Simulation summary

## Rh2CuZn3 in No. 123
r²SCAN results
bare plasma frequency ω_pl: 5.64 eV
√⟨v_F²⟩: 7.84 ×10⁵ m/s
ρ_0 × λ: 12.5 ×10⁻¹⁶ Ω m²
plasma frequency along the direction where it is lowest: 4.92 eV
ω_p,max: 5.96 eV
ρ_0λ along the best axis: 10.8 ×10⁻¹⁶ Ω m²